| Crystal | Symmetry | Case | Method | Remark | Result |
|---|---|---|---|---|---|
| WMo3O8 | #65 | - | DFT (PBE) | - | theoretical density 7.379 g/cc; average nearest-neighbor distance 1.990 Å; a-axis lattice constant 6.996 Å; length of lattice vector b 7.016 Å; cell parameter along the c axis 5.499 Å; average Mo-site bond length (6 nearest neighbors) 2.039 Å |
| CaSrHf2O6 | Pmm2 | - | DFT (PBE) | - | Debye characteristic temperature from elastic data 397.0 K |
| Li2Mn3SeO8 | #166 | - | PBE+U | - | a-axis lattice constant 6.023 Å; cell parameter along the c axis 15.03 Å |
| PbCaSn2O6 | #123 | - | TASK | - | electron band mass 0.27 m_e |
| RuMn3N | C2 | - | DFT (PBEsol) | not the ground state; doubtful: it includes the strain energy of another functional's geometry | E_f 0.11 eV per atom |
| BaSrNb2O6 | #225 | - | MACE-MPA-0 (machine-learned potential) | - | longitudinal wave speed c_L in a polycrystal 6.553 km/s; polycrystalline shear wave velocity 3.468 km/s; Debye characteristic temperature from elastic data 479.5 K |
| Li2Ge5 | #127 | - | MS2 | - | calculated E_gap 0.00 eV |
| NbWGe2Si2 | Cm | -2% biaxial strain in the (001) plane | DFT (PBEsol) | - | volume 14.3 Å3/atom |
| BNbC2 | #160 | - | DFT (PBE) | - | density of states within about 0.2 eV of the Fermi energy 0.086 states/eV per atom |
| SbB3N4 | #25 | lattice parameters set to AlB3N4 values | rev-vdW-DF2 | - | density of states within about 0.2 eV of the Fermi energy 0.352 states/eV per atom |
| AuSiAs | F-43m | - | DFT (LDA) | - | E_f 0.19 eV per atom |
| KSbS2 | #15 | +3.38% shear, axes [001] and [010] | BLYP | - | electron band mass 0.50 m_e |
| In2GaAlAs4 | #82 | - | DFT (PBEsol) | - | E_f -0.28 eV per atom |
| InAlSb2 | P-4m2 | +1% biaxial strain in the (110) plane | DFT (PBE) | - | directionally averaged hole effective mass (harmonic mean) 0.072 m_e |
| MgPbO2 | - | freestanding sheet, +2% in-plane biaxial strain | DFT (PBEsol) | doubtful | VBM depth below vacuum 4.36 eV |
| Sn5GeC4 | #44 | - | DFT (PBE) | doubtful | density of states within about 0.2 eV of the Fermi energy 0.090 states/eV per atom |